{"compound": "amorphous InGaZnO4 (cooled at 3 K/ps)", "system": "O atom (neighbours Ga at 1.85 Å (which has 4 O), Ga at 2.04 Å (5 O), Ga at 2.19 Å (5 O), In at 2.19 Å (7 O)), defect-free, quenched sample 7, 1 eV broadening, energy scale calibrated to ZnO's measured peak", "method": "r²SCAN with half a core hole", "remark": "such values missed their lab check; a learned potential made the glass", "O K-edge XANES onset energy at σ = 0.25 Mb [eV]": 532.59, "center of gravity of the O K-edge absorption from 528 to 548 eV [eV]": 539.33, "position of the 1st of 3 absorption peaks at the O K edge [eV]": 534.7, "hν at the 2nd of 3 O K-edge absorption maxima [eV]": 541.1, "O K-edge absorption peak energy (3rd of 3 peaks) [eV]": 544.7}